First-principles data

clean amorphous InGaZnO4 surface, F atom (bonded to 2 Zn of the surface) of reacted F2 (split into F (on Ga and Zn) and F (on Zn)), coverage 0.86 per nm²
functional: PBEsol ΔSCF on r2SCAN+rVV10 geometries
remark: not checked against measurements; one small patch, and a learned potential made the glass; other products may be lower
F 1s binding energy minus that of F bonded to F in gaseous F2: -6.72 eV